Computed values

[DFT-HSE06] ReNCl4 (space group I4): theoretical minimum direct band gap = 2.090 eV
[r²SCAN+D4] BeZn₅S₃Te₃ (space group P3m1): theoretical minimum direct band gap = 0.766 eV
[EV93] Zn3Al2S5Se (space group R3), -1.5% biaxial strain in the (0001) plane: theoretical minimum direct band gap = 3.133 eV
[DFT-HSE06] potassium lithium platinum oxide (K₂Li₂PtO₄) (space group C2/m), uniaxial [001] strain of -0.5%: theoretical minimum direct band gap = 3.301 eV, strain energy per atom = 0.085 meV atom⁻¹, tension-positive uniaxial stress = -0.477 GPa
[DFT-HSE06] La₆Cu₂SiGeSe₁₄ (space group P3), uniaxial [11̄00] strain of -1.2%: theoretical minimum direct band gap = 2.462 eV, strain energy per atom = 0.915 meV atom⁻¹, tension-positive uniaxial stress = -0.912 GPa
[DD-r²SCANH] ZnAl2GeO6 (space group R3), on the lattice of ZnAl2SnO6: theoretical minimum direct band gap = 6.420 eV
[DFT-HSE06] K₅H₄F (space group R3̄m): theoretical minimum direct band gap = 4.752 eV
[SCAN+rVV10] ordered WSe₁.₅Te₀.₅ (space group P6̄m2): theoretical minimum direct band gap = 0.880 eV